Computed values

compound & symmetry & theory & net moment [μB/atom] \\
\hline
H12CuSnN2O6 & P-1, no. 2 & r²SCAN+D3(BJ) & 0.0 \\